Computed values

alpha-Si3N4, silicon-site germanium (Ge_Si), 6c site, 4-fold coordinated by nitrogen, average site–N distance 1.74 Å
functional: DD-RSH-CAM
remark: this charge state isn't settled
d_min(Ge–N), q = -4: 1.93 Å
off-centre displacement of the Ge atom at charge -4: 0.49 Å